Computed values

Q: What does r²SCAN+U give for SrZnNiF6 (space group P-31c)?
A: The Zn quadrupolar coupling constant C_Q (absolute value) is 2.63 MHz, the frequency of the uppermost Zn NQR line is 0.790 MHz, the V_zz(Ni) is 0.25 ×10²¹ V/m², the (V_xx − V_yy)/V_zz at the Ni site is 0.00, the Ni quadrupolar coupling constant C_Q (absolute value) is 0.996 MHz and the frequency of the uppermost Ni NQR line is 0.498 MHz.

Task: estimate the r²SCAN+rVV10 result for Ba2NiZrS5 (space group Cmc21).
Answer: Zr quadrupolar coupling constant C_Q (absolute value) 39.6 MHz and frequency of the uppermost Zr NQR line 11.3 MHz

Task: estimate the r²SCAN result for Ba3CdRuO6 (space group R-3c, no. 167).
Answer: O quadrupolar coupling constant C_Q (absolute value) 3.20 MHz and frequency of the uppermost O NQR line 0.862 MHz

Q: What does r²SCAN give for Sc2InGe (space group P21/m)?
A: The Ge quadrupolar coupling constant C_Q (absolute value) is 27.0 MHz and the frequency of the uppermost Ge NQR line is 4.47 MHz.

Task: estimate the r²SCAN result for ordered Zr0.5Ti0.5Pt3 (space group P4/mmm, no. 123).
Answer: Ti quadrupolar coupling constant C_Q (absolute value) 1.13 MHz and frequency of the uppermost Ti NQR line 0.243 MHz

Task: estimate the r²SCAN result for HfNiGe2 (space group P4/nmm, no. 129).
Answer: Ni quadrupolar coupling constant C_Q (absolute value) 10.8 MHz and frequency of the uppermost Ni NQR line 5.39 MHz

Task: estimate the r²SCAN result for CaMgAgGe2 (space group I-4m2, no. 119).
Answer: Ge quadrupolar coupling constant C_Q (absolute value) 30.9 MHz and frequency of the uppermost Ge NQR line 5.09 MHz

Task: estimate the r²SCAN+rVV10 result for C4H8Cl2CoO2 (space group C2/c).
Answer: O quadrupolar coupling constant C_Q (absolute value) 11.8 MHz, frequency of the uppermost O NQR line 3.31 MHz, V_zz(Cl) -7.83 ×10²¹ V/m², (V_xx − V_yy)/V_zz at the Cl site 0.32, Cl quadrupolar coupling constant C_Q (absolute value) 15.5 MHz and frequency of the uppermost Cl NQR line 7.87 MHz

Q: What does r²SCAN give for Sc2GaB2 (space group Cmmm)?
A: The Ga quadrupolar coupling constant C_Q (absolute value) is 10.1 MHz, the frequency of the uppermost Ga NQR line is 5.10 MHz, the V_zz(B) is 0.92 ×10²¹ V/m², the (V_xx − V_yy)/V_zz at the B site is 0.48, the B quadrupolar coupling constant C_Q (absolute value) is 0.904 MHz and the frequency of the uppermost B NQR line is 0.469 MHz.

Task: estimate the r²SCAN result for HfTiAu (space group P4/nmm, no. 129).
Answer: Ti quadrupolar coupling constant C_Q (absolute value) 19.9 MHz and frequency of the uppermost Ti NQR line 4.27 MHz

Q: What does r²SCAN give for Sr2ZnPtO6 (space group R-3, no. 148)?
A: The Zn quadrupolar coupling constant C_Q (absolute value) is 1.44 MHz, the frequency of the uppermost Zn NQR line is 0.432 MHz, the V_zz(O) is 12.0 ×10²¹ V/m², the (V_xx − V_yy)/V_zz at the O site is 0.04, the O quadrupolar coupling constant C_Q (absolute value) is 7.43 MHz and the frequency of the uppermost O NQR line is 2.23 MHz.

Q: What does r²SCAN give for AgCuAl2S4 (space group I-42m, no. 121)?
A: The S quadrupolar coupling constant C_Q (absolute value) is 10.1 MHz and the frequency of the uppermost S NQR line is 5.48 MHz.